First-principles data

PBE predicts that a neutral V<sub>Te</sub> center (site 5 of 6) in a sheet of Bi<sub>3</sub>SbTe<sub>6</sub> (supercell size: 20 atoms, reference: pure elements) has a formation enthalpy of 1.32 eV.
PET-OMAD-S (machine-learned potential) gives a neutral V<sub>C</sub> center in Nb<sub>4</sub>BCP<sub>2</sub> [P-3m1] (supercell size: 32 atoms, reference: pure elements) a formation enthalpy of 1.40 eV.
PBE+D3 predicts that a neutral V<sub>Sn</sub> center in SnZnSe<sub>2</sub> [R3m] (supercell size: 28 atoms, reference: pure elements) (remark: doubtful: it includes the strain energy of another functional's geometry) has a formation enthalpy of 1.61 eV.
MACE-MPA-0 (machine-learned potential) predicts that a neutral Li<sub>i</sub> center in rhombohedral graphite (C) [R-3m] (-0.75% biaxial (0001) strain, 32-atom supercell, elemental reference states) (remark: doubtful: it includes the strain energy of another functional's geometry) has a formation enthalpy of 0.16 eV.